Calculations on neutral V_Li in francium lithium indium chloride Fr₂LiInCl₆ in Fm-3m (40-atom simulation cell) with r²SCAN+D4 (remark: doubtful) yield a net spin moment of the cell of 0.987 μB.

Calculations on Zr substituting for Ti in TiWNiCu in P4mm (25% Zr) with SOGGA (remark: doubtful) yield a net spin moment of the cell of 0.681 μB and a largest spin moment on one atom of 0.227 μB.

Calculations on neutral V_S (next to 3 Mn) in a sheet of titanium manganese sulfide TiMn₂S₆ (27-atom simulation cell) with DFT (r2SCAN) yield a net spin moment of the cell of 20 μB and a largest spin moment on one atom of 3.510 μB.

Calculations on Sb_Al (12-fold site) in Fe₅Al₈ intermetallic in I-43m (1/16 substitution) with hybrid DFT (HSE06) (remark: doubtful) yield a net spin moment of the cell of 19.93 μB.

With DFT (PBEsol), we obtain for Mn substituting for Co in NaYCo4O8 in F-43m (1 in 8) a net spin moment of the cell of 2.003 μB and a largest spin moment on one atom of 2.335 μB.

With r²SCAN+rVV10, we obtain for Br_Te in Li₂PdTeO₆ in R3 (1/4 substitution) a net spin moment of the cell of 1 μB and a largest spin moment on one atom of 0.208 μB.

Calculations on Ru_Ga in delafossite copper(I) gallium oxide in R-3m (dopant: Ru, 14.3%) with DFT (r2SCAN) yield a net spin moment of the cell of 1 μB and a largest spin moment on one atom of 0.836 μB.

Calculations on Al_Ge in Sr₃GeO₅ in P-43m (1/4 substitution) with MS-B86bl yield a net spin moment of the cell of 1 μB and a largest spin moment on one atom of 0.187 μB.

With DFT (r2SCAN), we obtain for S_N in Ba₃NiN₂O in P4/mmm (1/8 substitution) (remark: doubtful) a net spin moment of the cell of 7 μB.

With DFT (r2SCAN), we obtain for neutral Hᵢ in scandium indium nitride Sc₄In₃N₇ in Imm2 (28-atom simulation cell) (remark: doubtful) a net spin moment of the cell of 0.229 μB and a largest spin moment on one atom of 0.025 μB.

Calculations on neutral V_Sc (site 2 of 2) in scandium indium gallium nitride Sc₂In₃Ga₃N₈ in Cm (32-atom simulation cell) with DFT (r2SCAN) (remark: doubtful: the cell, or its vacuum, may be too small for this result) yield a net spin moment of the cell of 1 μB and a largest spin moment on one atom of 0.670 μB.

With DFT-LDA, we obtain for N substituting for O (site 1 of 3) in ScMnO3 in P21/c (1 in 24) (remark: not the ground state) a net spin moment of the cell of 31 μB and a largest spin moment on one atom of 3.849 μB.

With mBEEF, we obtain for Br_O (1-fold site) in barium titanium vanadium oxide BaTiV₂O₈ in P-3m1 (1/24 substitution) a net spin moment of the cell of 0.999 μB.

Calculations on neutral V_P (site 3 of 3) in Ga₇AlP₆As₂ in Cmm2 (32-atom simulation cell) with DFT-LDA (remark: doubtful) yield a net spin moment of the cell of 0.000 μB and a largest spin moment on one atom of 0.000 μB.

With DFT (r2SCAN), we obtain for Cr substituting for Ta in HfZrTaS6 in P3m1 (1 in 4) (remark: doubtful) a net spin moment of the cell of 3.207 μB.

Calculations on Cr_Ir in calcium iridium oxide Ca₄IrO₆ in R-3c (1/4 substitution) with DFT (r2SCAN) (remark: doubtful: the moment doesn't fit the electron count, so bands are partly filled on this k-mesh) yield a net spin moment of the cell of 6.734 μB and a largest spin moment on one atom of 2.422 μB.

Calculations on Rh_Sn in NaCl-type tin(II) selenide (1/27 substitution) with DFT-LDA (remark: doubtful) yield a net spin moment of the cell of 1.014 μB and a largest spin moment on one atom of 0.548 μB.

Calculations on neutral Iᵢ in yttrium ruthenium iodide Y₆RuI₁₀ in P-1 (34-atom simulation cell) with DFT (PBEsol) (remark: doubtful: the moment doesn't fit the electron count, so bands are partly filled on this k-mesh) yield a net spin moment of the cell of 2.5 μB and a largest spin moment on one atom of 0.154 μB.

Calculations on Cd substituting for Si in SiO2 in I-42d (1 in 16) with DFT-LDA yield a net spin moment of the cell of 2 μB and a largest spin moment on one atom of 0.291 μB.

With HISS, we obtain for neutral V_F (site 8 of 10) in CrZnSF₅ in P1 (32-atom simulation cell) a net spin moment of the cell of 13 μB and a largest spin moment on one atom of 2.604 μB.

With rVV10, we obtain for Nb_Hf (site 2 of 3) in Hf₃ZrS₇Se in Pm (1/6 substitution) (remark: doubtful) a net spin moment of the cell of 1 μB and a largest spin moment on one atom of 0.558 μB.

Calculations on neutral V_Cd in cadmium zinc oxide CdZn₃O₄ in P2₁ (32-atom simulation cell) with DFT (r2SCAN) yield a net spin moment of the cell of 1.934 μB and a largest spin moment on one atom of 0.363 μB.

With DFT (r2SCAN), we obtain for W_In in InSiTe₃ in P-31m (1/6 substitution) a net spin moment of the cell of 3 μB and a largest spin moment on one atom of 2.314 μB.

With PBEsol+SOC, we obtain for C_O (6-fold site) in BaZrO₃ (barium zirconium oxide) in I4/mcm (dopant: C, 4.17%) a net spin moment of the cell of 2 μB, a largest spin moment on one atom of 0.670 μB and a largest orbital moment on one atom, in size of 0.001 μB.

With DFT (PBEsol), we obtain for neutral V_Zn (site 1 of 6) in magnesium cadmium zinc oxide MgCdZn₆O₈ in Pm (32-atom simulation cell) (remark: doubtful: the moment doesn't fit the electron count, so bands are partly filled on this k-mesh) a net spin moment of the cell of 1.737 μB and a largest spin moment on one atom of 0.325 μB.

Calculations on Mo_Ru in RuPd₇ intermetallic in Fm-3m (1/4 substitution) with DFT (r2SCAN) (remark: doubtful: a missing or small moment may come from starting with too little spin, or none) yield a net spin moment of the cell of 0.004 μB and a largest spin moment on one atom of 0.000 μB.

With DFT (r2SCAN), we obtain for Se_Cl (site 2 of 2) in Ag₄Cl₃Br in I-42m (1/12 substitution) (remark: doubtful) a net spin moment of the cell of 0.333 μB and a largest spin moment on one atom of 0.099 μB.

Calculations on Cr_W in manganese tungsten nitride MnWN₂ in P6₃/mmc (1/8 substitution) with DFT (PBEsol) (remark: doubtful) yield a net spin moment of the cell of 19.41 μB.

Calculations on neutral Seᵢ in CsKSeF₆ in P312 (27-atom simulation cell) with DFT-LDA yield a net spin moment of the cell of 2 μB and a largest spin moment on one atom of 1.035 μB.

Calculations on Bi_Ta in NiTa₂O₆ (nickel tantalate) in P4₂/mnm (1/8 substitution) with DFT (PBEsol) yield a net spin moment of the cell of 8 μB and a largest spin moment on one atom of 1.560 μB.

With WC, we obtain for S substituting for O in SrRuOsO6 in P312 (16.7% S) a net spin moment of the cell of 0.000 μB.

Calculations on Ti_Y in strontium yttrium fluoride SrYF₅ in C2/c (1/4 substitution) with DFT (r2SCAN) yield a net spin moment of the cell of 1 μB and a largest spin moment on one atom of 0.821 μB.